Compound; Case; Functional; Remark; Voronoi spin population of the atom [electrons]; d-projected spin magnetization within the atom's PAW sphere [electrons]
ferroelectric orthorhombic hafnium oxide; complex formed by a C atom occupying an O lattice site and a C atom occupying an O lattice site, charge -1, spin 1/2, on the O site with 4 Hf at a mean 2.18 Å and the O site with 4 Hf at a mean 2.18 Å, about C1 symmetry, nucleus: Hf with 6 O at 2.03 to 2.86 Å and 2 C at 2.16 to 2.19 Å, 2.19 Å from the atom with the most spin; hybrid DFT (HSE06); the electron may be partly the host's own; 0.006; 0.003